With DFT-r2SCAN, we obtain for Ca₂Ag₂Au (C2/m, no. 12) a real relative permittivity (n² − k²) at 633 nm of -6.8 and an ε2 at 633 nm of 12.